{"formula": "tetragonal K2MnBr4", "sg": "I4/mmm", "xc": "TASK", "remark": "not the ground state; doubtful", "effective mass of electrons [m_0]": 1.33}
{"formula": "Ag2ZrWO6", "sg": "R3", "xc": "r2SCAN meta-GGA", "effective mass of electrons [m_0]": 1.30}
{"formula": "monoclinic Cs2CaZn2S4", "sg": "C2/m", "case": "+2% uniaxial strain along [010], other dimensions held", "xc": "r2SCAN+D3(BJ)-ATM", "remark": "doubtful", "effective mass of electrons [m_0]": 0.33}
{"formula": "C12H14Cl4N4O2Pt", "sg": "P-1", "xc": "HSE06+D3(BJ)", "effective mass of electrons [m_0]": 2.75}
{"formula": "trigonal Sn3Br4I2", "sg": "P-3m1", "case": "-2% biaxial strain in the (0001) plane", "xc": "r2SCAN+rVV10", "effective mass of electrons [m_0]": 0.50}
{"formula": "tetragonal CaBaTi2O6", "sg": "P4mm", "xc": "r2SCAN meta-GGA", "remark": "doubtful", "effective mass of electrons [m_0]": 0.67}
{"formula": "monoclinic Ag2MgSnSe2Te2", "sg": "C2", "xc": "mBJ", "effective mass of electrons [m_0]": 0.17}
{"formula": "tetragonal Ag2MoTe4", "sg": "I-42m", "xc": "rVV10+U", "remark": "doubtful: the gap is so narrow that the bands may be inverted", "effective mass of electrons [m_0]": 0.53}
{"formula": "trigonal Sr3Ga3Ge2TaO14", "sg": "P321", "case": "+3% biaxial strain in the (0001) plane", "xc": "DFT (PBEsol)", "effective mass of electrons [m_0]": 0.40}
{"formula": "CaCu2Te2", "sg": "P-3m1", "xc": "HSE06 hybrid DFT", "effective mass of electrons [m_0]": 0.38}
{"formula": "monoclinic H4MnO2Cl2", "sg": "C2/m", "case": "-3% uniaxial strain along [001]", "xc": "mBJ", "remark": "not the ground state; doubtful: the differences between the cells may be largely numerical noise or rounding", "effective mass of electrons [m_0]": 2.43}
{"formula": "monoclinic antimony(V) chloride (SbCl5)", "sg": "P2_1/c", "xc": "r2SCAN+D4", "effective mass of electrons [m_0]": 1.09}
{"formula": "tetragonal Sr3AsClBr2", "sg": "P4/mmm", "case": "-1% biaxial strain in the (001) plane", "xc": "TASK", "effective mass of electrons [m_0]": 0.43}
{"formula": "orthorhombic MgCd4Zn2Te7", "sg": "Imm2", "xc": "r2SCAN meta-GGA", "effective mass of electrons [m_0]": 0.11}
{"formula": "LiNbO3-type ZnGeO3", "sg": "R3c", "xc": "r2SCAN meta-GGA", "effective mass of electrons [m_0]": 0.25}
{"formula": "Y2SnTe4", "sg": "Cm", "xc": "TASK", "remark": "doubtful", "effective mass of electrons [m_0]": 0.44}